Simulation summary

La₄Br₅Cl(010) (C2/m, #12), 4.0 Å film | TM | ionization potential: 2.6 eV
CoV₃Hf₂ (R3̄m, #166), neutral Va(Hf), 24-atom cell, from the pure elements | HSE06 (remark: doubtful: it includes the strain energy of another functional's geometry) | E_f: 5.4 eV
Al3AsSb2 (I-4m2) | PET-OMAD-S (machine-learned potential) | compression modulus: 54 GPa
orthorhombic-I hafnium oxide(010) (Pbca, #61), 15.0 Å film | WC | electron affinity χ: 3.2 eV [experiment: HfO2 (phase not stated): electron affinity = 2.5 eV]
Zr₃Hf₄C₇ (R3m, #160), neutral Vac(C) (site 1 of 7), 42-atom cell | r²SCAN+SOC | mean density of states in a window of roughly ±0.4 eV centred on E_F: 0.133 states/eV per atom
ZnPd₂Fe(110) (P4/mmm, #123), 7.8 Å film | HSE06 | vacuum work function: 4.4 eV
GaNi₉Sc₂ (P4/mmm, #123), Fe(Ni) (site 3 of 4), 1 in 36 | r²SCAN+rVV10 (remark: doubtful: it includes the strain energy of another functional's geometry) | substitution energy E_sub: 0.7 eV
Hf₂O (Pnnm, #58) | MACE-MPA-0 (machine-learned potential) | compression modulus: 207 GPa
Al₅Ga₂InN₈ (P3m1, #156), Cd(In), 1 in 4 | GGA-PBEsol | calculated width of the largest electronic gap close to E_F: 1.433 eV | calculated occupied-unoccupied gap: 0.000 eV
Hf4GaSnN2 (P-6m2) | PET-OMAD-S (machine-learned potential) (remark: without LO-TO splitting) | highest-frequency Γ mode without LO–TO splitting: 519 cm-1
VCaNaO₄ (Cmcm, #63), Sn(V), 1 in 4 | GGA-PBEsol | substitution energy E_sub: 6.8 eV
delafossite CuAlO2 (R-3m), Ta substituting for Cu, 11.1% Ta | r²SCAN+D3(BJ)-ATM | calculated width of the largest electronic gap close to E_F: 0.536 eV | calculated occupied-unoccupied gap: 0.454 eV
Cu2InAlO4 (C2/m), neutral Al vacancy, 32-atom cell, from the pure elements | GGA-PBEsol | E_f: 8.7 eV
PtZrSe₂Te₂ (P3m1, #156), I(Se) (next to 3 Zr), 1 in 8 | LDA (remark: doubtful: it includes the strain energy of another functional's geometry) | substitution energy E_sub: 0.1 eV
Sn₃Ge₅Se₈ (Cm, #8) | rev-vdW-DF2 | excess enthalpy over a mechanical mixture of Pnma SnSe and Pnma GeSe: 7.066 meV atom⁻¹ | hole effective mass (harmonic mean over directions): 0.401 m_e
MgYRh2Si2 (C2/m) | PBEsol+DMFT | maximum PM-phase persistent d-shell moment: 0.050 μ_B | instantaneous d-shell moment (maximum over sites): 1.114 μ_B | quasiparticle mass enhancement: 1.042